DFT results

Q: What does DFT (r2SCAN) give for trigonal CsRbSeS (P3m1)?
A: The electronic band gap at the r2SCAN level without SOC is 1.44 eV.

Task: estimate the r²SCAN+rVV10 shifted to the HSE06 gap result for C4H11Br2N (Pnma).
Answer: refractive index along the a axis at 589 nm 1.81, n$_{b}$(589 nm) 1.65 and refractive index n in the crystallographic c direction at λ = 589 nm 1.66